{"formula": "clean Cu(111)", "case": "reaction [CH3O3S]* + HfCp(NMe2)3 → NMe2* + [CH3O3S]Hf(C5H5)(NMe2)2* (HfCp(NMe2)3 = (cyclopentadienyl)tris(dimethylamido)hafnium) at a full inhibitor layer of methanesulfonic acid (bound by MeSO3H → CH3SO3* + ½ H2; 5.4 per nm²), less one molecule per cell,, 1.48 nm² surface unit cell, gas-phase pressure of 10 Pa", "xc": "transition-state theory on r²SCAN+rVV10", "remark": "not checked against measurements; an unconfirmed saddle; the product can fall back, so it assumes a further step that takes 1 s; the reference layer relaxed to a lower form; with estimated vibrations", "log10 of the net rate per site in s⁻¹, ignoring competing reactions (150 °C)": -9.4, "log10 of the net rate per site in s⁻¹, ignoring competing reactions (250 °C)": -9.0, "log10 of the net rate per site in s⁻¹, ignoring competing reactions (350 °C)": -9.9}
{"formula": "amorphous SiO2 with 4.1 OH per nm²", "case": "reaction [C2H3O2]* + Ru(dmpd)2 → dmpd* + [C2H3O2]Ru(dmpd) (Ru(dmpd)2 = bis(2,4-dimethylpentadienyl)ruthenium) at a full inhibitor layer of acetic acid (bound by AcOH + OH* → C2H3O2* + H2O; 3.4 per nm²), less one molecule per cell,, 1.45 nm² cell, gas at 10 Pa", "xc": "transition-state theory on ωB97M-V//r²SCAN+rVV10", "remark": "not checked against measurements; a higher saddle may lie on the way; a lower path may exist; a spectator ligand has slipped on or left its metal; from a constrained structure, not a true saddle; one patch of a glass that a learned potential made; the slab has a lower form; with estimated vibrations", "log10 of the net rate per site in s⁻¹, ignoring competing reactions (150 °C)": -41.2, "log10 of the net rate per site in s⁻¹, ignoring competing reactions (250 °C)": -33.6, "log10 of the net rate per site in s⁻¹, ignoring competing reactions (350 °C)": -28.4}
{"formula": "amorphous Si₃N₄ surface with 4.3 NH₂ nm⁻² and 4.3 NH nm⁻²", "case": "reaction N-H* + MoCl5 → N-MoCl4* + HCl at a full inhibitor layer of pinacolborane (bound by HBpin + H* → BC6H12O2* + H2; 1.7 per nm²), less one molecule per cell,, 1.16 nm² surface unit cell, gas-phase pressure of 10 Pa", "xc": "transition-state theory on optB88-vdW//r²SCAN+rVV10", "remark": "not checked against measurements; its edge-sharing tetrahedra may be unusually reactive; one patch of a glass that a learned potential made; the slab has a lower form; with estimated vibrations", "log10 of the net rate per site in s⁻¹, ignoring competing reactions (250 °C)": 4.1, "log10 of the net rate per site in s⁻¹, ignoring competing reactions (400 °C)": 4.1, "log10 of the net rate per site in s⁻¹, ignoring competing reactions (550 °C)": 3.7}
{"formula": "TiN(111) surface with a full O monolayer at bulk-continuation N sites, one in three O present as O-H", "case": "reaction OH* + aniline → NHPh* + H2O, 0.93 nm² surface unit cell, gas-phase pressure of 10 Pa", "xc": "transition-state theory on rev-vdW-DF2//r²SCAN+rVV10", "remark": "this method missed its lab check on sticking probabilities", "log10 of the net rate per site in s⁻¹, ignoring competing reactions (150 °C)": -31.3, "log10 of the net rate per site in s⁻¹, ignoring competing reactions (250 °C)": -25.5, "log10 of the net rate per site in s⁻¹, ignoring competing reactions (350 °C)": -21.6, "log10 of the net rate per site in s⁻¹, ignoring competing reactions (450 °C)": -18.7}
{"formula": "clean W(110)", "case": "reaction HfCp(NMe2)3 → C11H22HfN3* + H* (by C-H scission; HfCp(NMe2)3 = (cyclopentadienyl)tris(dimethylamido)hafnium) at a full inhibitor layer of butylamine (bound by BuNH2 → C4H10N* + ½ H2; 6.1 per nm²), less one molecule per cell,, 1.48 nm² surface unit cell, gas-phase pressure of 10 Pa", "xc": "transition-state theory on optB88-vdW//r²SCAN+rVV10", "remark": "not checked against measurements; from a constrained structure, not a true saddle; the final products' energy is unknown; the inhibitors move aside, over an unknown barrier; with estimated vibrations", "log10 of the net rate per site in s⁻¹, ignoring competing reactions (150 °C)": -65.3, "log10 of the net rate per site in s⁻¹, ignoring competing reactions (250 °C)": -54.2, "log10 of the net rate per site in s⁻¹, ignoring competing reactions (350 °C)": -46.6}
{"formula": "amorphous HfO₂ surface with an OH density of 6.7 nm⁻²", "case": "reaction O-H* + Hf(NMe2)4 → O-Hf(NMe2)3* + HNMe2 (Hf(NMe2)4 = tetrakis(dimethylamido)hafnium) at a full inhibitor layer of trimethoxy(propyl)silane (bound by Si(nPr)(OMe)3 + H* → SiC5H13O2* + CH4O; 2.5 per nm²), less one molecule per cell,, 1.19 nm² surface unit cell, gas-phase pressure of 10 Pa", "xc": "transition-state theory on rev-vdW-DF2//r²SCAN+rVV10", "remark": "not checked against measurements; from a constrained structure, not a true saddle; one patch of a glass that a learned potential made; the top may be a constrained point on the way into the layer; with estimated vibrations", "log10 of the net rate per site in s⁻¹, ignoring competing reactions (150 °C)": -9.9, "log10 of the net rate per site in s⁻¹, ignoring competing reactions (250 °C)": -9.5, "log10 of the net rate per site in s⁻¹, ignoring competing reactions (350 °C)": -9.2}
{"formula": "clean Mo(110)", "case": "reaction [C4H4N]* + Mo(CO)6 → [C4H4N]Mo(CO)5* + CO at a full inhibitor layer of pyrrole (bound by pyrrole → C4H4N* + ½ H2; 4.6 per nm²), 1.54 nm² surface unit cell, gas-phase pressure of 10 Pa", "xc": "transition-state theory on optB88-vdW//r²SCAN+rVV10", "remark": "not checked against measurements; with estimated vibrations", "log10 of the net rate per site in s⁻¹, ignoring competing reactions (150 °C)": -6.5, "log10 of the net rate per site in s⁻¹, ignoring competing reactions (250 °C)": -6.0, "log10 of the net rate per site in s⁻¹, ignoring competing reactions (350 °C)": -5.5}
{"formula": "amorphous Al2O3 with 7.2 OH per nm²", "case": "reaction C6H6N* + H2 → aniline + H* at a full inhibitor layer of aniline (bound by aniline + OH* → C6H6N* + H2O; 4.5 per nm²), 1.11 nm² cell, gas at 10 Pa", "xc": "transition-state theory on HSE06-D3(BJ)//r²SCAN+rVV10", "remark": "r2SCAN+rVV10 missed its lab check on layers' densities and losses; one patch of a glass that a learned potential made; the loss may only thin the layer; the slab has a lower form", "log10 of the net rate per site in s⁻¹, ignoring competing reactions (150 °C)": -18.0, "log10 of the net rate per site in s⁻¹, ignoring competing reactions (250 °C)": -14.0, "log10 of the net rate per site in s⁻¹, ignoring competing reactions (350 °C)": -11.3, "log10 of the net rate per site in s⁻¹, ignoring competing reactions (450 °C)": -9.4}